BLYP predicts that BrCdCl$_2$K (space group P4/mmm) has a Θ$_D$ (elastic) of 190.0 K. DFT (PBEsol) predicts that Au$_2$La$_3$Si$_4$ (space group C2/m) has a DOS within ~0.2 eV of E$_F$ of 0.485 states/eV per atom, a Voigt–Reuss–Hill shear modulus of 58.38 GPa, a polycrystalline Young's modulus (Hill) of 146.1 GPa, a Poisson's ratio from the Hill-averaged bulk and shear moduli of 0.252, a polycrystalline longitudinal elastic wave velocity v$_l$ of 4.777 km s⁻¹ and an aggregate shear-wave velocity V$_S$ of 2.752 km s⁻¹.